crystal & space group & system & method & remark & result & measured \\
\hline
indium(III) nitride (InN) & - & film with its surfaces parallel to the (110) planes, around 11 angstroms thick, outermost indium swapped out for gallium & DFT-PBEsol & - & mean distance to the nearest neighbour 2.034 Å; height between the outermost atoms 8.425 Å; distance from a replaced site to the nearest atom of the rest of the film 1.924 Å & - \\
ZrTi$_3$Co$_4$Sb$_4$ & #215 & - & PET-OMat-S (machine-learned potential) & - & bulk modulus 133 GPa & - \\
Ba$_2$HF$_3$(11$\bar{2}$0) & #160 & 4.4 Å thick & DFT-PBEsol & - & electron affinity 0.77 eV & - \\
HfZr$_4$Se$_{10}$ & #166 & neutral Va$_{Se}$ defect (site 5 of 5), 45-atom cell, μ$_i$ = μ$_i$(pure element) & DFT-r2SCAN & doubtful: it includes the strain energy of another functional's geometry & formation energy -0.02 eV & - \\
RuIrSi$_4$(11$\bar{2}$0) & #166 & 7.6 Å thick & optB88-vdW & - & theoretical band gap 0.00 eV & - \\
antimony(III) telluride (Sb$_2$Te$_3$) & #62 & 2D slab, 1 ML & HSE03 & - & theoretical band gap 1.06 eV & bulk Sb2Te3 (tetradymite, R-3m): band gap 0.3 eV (298 K) \\
HfZrTiGeO$_8$ & #82 & - & DFT-r2SCAN & doubtful: it includes the strain energy of another functional's geometry & formation energy -3.23 eV/atom & - \\
calcite-type indium orthoborate & - & - & DFT-PBEsol & - & theoretical band gap 2.90 eV & band gap 5.3 eV (calcite type, powder) \\
Cd$_3$SSe$_2$(010) & #44 & 6.4 Å thick & Stillinger-Weber (force field) & - & surface energy 0.80 J/m2 & - \\
InGaAlSb$_3$ & #156 & neutral Va$_{Sb}$ defect (next to 1 Al and 3 In), periodic cell with 24 atoms & DFT-PBE & doubtful: the cell isn't fully relaxed & net spin moment of the cell 0.492 μB; largest spin moment on one atom 0.091 μB & - \\
W$_2$SeTe$_3$ & #156 & Sb$_{Te}$ defect (site 2 of 3), 1-in-12 replacement & rev-vdW-DF2 & - & lattice constant a 3.485 Å; lattice constant c 13.69 Å; mean distance from the doped site to its 3 nearest neighbours 2.786 Å; change in volume per atom -0.710 % & - \\
HfTa$_2$C$_3$(001) & #71 & 14.4 Å thick & r2SCAN+rVV10 & doubtful: it includes the strain energy of another functional's geometry & surface energy 4.14 J/m2 & - \\